DFT results

slab of Ge(100)-(2×1) with one OH and one H bonded to every dimer, OH lining one side of the row and H the other, etch step (*Ge)2(*GeH)Ge(OH) + HBr(g) → (*Ge)2GeBr(OH) + *GeH2 (HBr breaking the Ge-Ge dimer bond), at the Ge that starts bonded to O at 1.80, Ge at 2.44, Ge at 2.45 and Ge at 2.51 Å, whose 2.51 Å bond breaks, 1.28 nm² cell
functional: RPBE//r²SCAN+rVV10
remark: r2SCAN+rVV10 missed its lab check on barriers; a higher saddle may lie on the way; a proton is already shared or passed in the adsorbed state
E_a (from the adsorbed state): 1.42 eV

amorphous InGaZnO4, O atom (neighbours Ga at 1.86 Å (which has 4 O), Ga at 1.88 Å (4 O), Zn at 2.00 Å (3 O); 3.09 Å from the defect) at an O vacancy holding one H (charge 0; as H on metal; the missing O was bonded to 1 Ga and 2 Zn; nearest metals Zn at 1.8 Å, Ga at 1.9 Å, Zn at 2.0 Å, Zn at 2.7 Å and Zn at 3.3 Å)
functional: HSE06 on r²SCAN geometries
remark: not checked against measurements; a learned potential made the glass; it may ionize in a larger cell; this form is never the stable one in HSE06
¹⁷O Fermi contact term: -32.6 MHz
¹⁷O hyperfine principal value (smallest in magnitude): -24.7 MHz
intermediate-magnitude principal value of the ¹⁷O hyperfine tensor: -24.8 MHz
¹⁷O HFC tensor principal value of greatest magnitude: -48.4 MHz

(001) surface of α-PbO2-type (Pbcn) GeO2, with water at a chemical potential of -1.5 eV from a free molecule's energy at 0 K, lowest termination found
functional: r²SCAN+rVV10
remark: not checked against measurements
surface water coverage: 4.4 H2O per nm²

gas-phase protolysis Rh(C2H4)2(acac) + PH3 → Rh(C2H4)2(PH2) + Hacac, Hacac: acetylacetone (enol), acac: acetylacetonate
functional: r²SCAN-D4//ωB97X-D3(BJ)
remark: the same calculation in ωB97M-V missed its lab check on transition metals' reaction enthalpies
enthalpy of reaction at 298 K: 74.2 kJ/mol